Calculated properties

1. β-silicon nitride (P6_3/m, no. 176), Mg substituting for Si, net spin 2 μB at charge 0 and 1 μB at charge -1: r²SCAN (remark: depends on the cell's size) generalised configuration coordinate offset ΔQ between the 0 and -1 charge states 0.34 amu^½ Å, largest single-atom relaxation between charge states 0 and -1 0.03 Å
2. IGZO (P2/m, no. 10), oxygen divacancy, with its cations ordered, on the O site with 3 In + 1 Zn neighbours at a mean 2.12 Å and the O site with 3 In + 1 Zn neighbours at a mean 2.12 Å, net spin 1 μB at charge +1 and 0 μB at charge 0, in a metastable form at charge 0: HSE06 (remark: one charge is never the lowest (negative U)) generalised configuration coordinate offset ΔQ between the +1 and 0 charge states 7.30 amu^½ Å, largest single-atom relaxation between charge states +1 and 0 0.52 Å
3. sapphire (alumina), Rh interstitial, net spin 1 μB at charge 0 and 0 μB at charge -1: HSE06 generalised configuration coordinate offset ΔQ between the 0 and -1 charge states 8.75 amu^½ Å, largest single-atom relaxation between charge states 0 and -1 0.70 Å
4. monoclinic hafnium oxide (P2_1/c, no. 14), Te substituting for O, on the O site with 4 Hf neighbours at a mean 2.20 Å, net spin 1 μB at charge +5 and 0 μB at charge +4, in a metastable form at charge +4: r²SCAN (remark: it has rearranged away from the named sites; one charge is never the lowest (negative U); an unsure charge correction) generalised configuration coordinate offset ΔQ between the +5 and +4 charge states 2.87 amu^½ Å, largest single-atom relaxation between charge states +5 and +4 0.20 Å
5. hexagonal gallium nitride, N-site vacancy next to Li substituting for Ga, net spin 1 μB at charge 0 and 0 μB at charge -1, in a metastable form at charge -1: r²SCAN (remark: one charge is never the lowest (negative U)) generalised configuration coordinate offset ΔQ between the 0 and -1 charge states 3.56 amu^½ Å, largest single-atom relaxation between charge states 0 and -1 0.25 Å
6. 4H-silicon carbide, Fe interstitial, net spin 3 μB at charge +1 and 2 μB at charge 0, in a metastable form at charge 0: HSE06 generalised configuration coordinate offset ΔQ between the +1 and 0 charge states 1.13 amu^½ Å, largest single-atom relaxation between charge states +1 and 0 0.11 Å
7. zinc blende Si0.5Ge0.5 (F-43m, no. 216), Si-site vacancy next to B substituting for Ge, an ordered alloy, net spin 2 μB at charge -1 and 1 μB at charge -2: DD-r2SCAN (remark: the spin is unsure; the pair isn't bound at some charges) generalised configuration coordinate offset ΔQ between the -1 and -2 charge states 2.63 amu^½ Å, largest single-atom relaxation between charge states -1 and -2 0.14 Å
8. monoclinic zirconia, Mo substituting for Zr, net spin 0 μB at charge +2 and 1 μB at charge +1: r²SCAN generalised configuration coordinate offset ΔQ between the +2 and +1 charge states 1.43 amu^½ Å, largest single-atom relaxation between charge states +2 and +1 0.13 Å
9. diamond cubic silicon, Cl interstitial next to S on a lattice site, net spin 0 μB at charge +1 and 1 μB at charge 0: HSE06 (remark: it has rearranged away from the named sites) generalised configuration coordinate offset ΔQ between the +1 and 0 charge states 6.85 amu^½ Å, largest single-atom relaxation between charge states +1 and 0 0.77 Å
10. O-site vacancy near the SiO2 (nitrided)/SiC (4H, polar faces) interface, 1.5 Å into the amorphous SiO2 from interface 2, the C face, (000-1), of 4H-SiC against nitrided SiO2, at a site bonded to 2 Si: HSE06 (remark: one site in one model; this method missed its lab check; includes rebonding) mass-weighted structural difference between the equilibrium geometries in charge states +2 and 0 10.0 amu^½ Å
11. alpha-quartz silica (P3_221, no. 154), O-site vacancy next to B substituting for Si, net spin 0 μB at charge +1 and 1 μB at charge 0, in a metastable form at charge 0: r²SCAN generalised configuration coordinate offset ΔQ between the +1 and 0 charge states 9.78 amu^½ Å, largest single-atom relaxation between charge states +1 and 0 0.98 Å
12. beta-gallium oxide (C2/m, no. 12), As substituting for O, on the O site with 4 Ga neighbours at a mean 2.01 Å, net spin 0 μB at charge +5 and 1 μB at charge +4: r²SCAN (remark: it has rearranged away from the named sites; the same atoms are lower as another defect; one charge is never the lowest (negative U); an unsure charge correction) generalised configuration coordinate offset ΔQ between the +5 and +4 charge states 3.89 amu^½ Å, largest single-atom relaxation between charge states +5 and +4 0.26 Å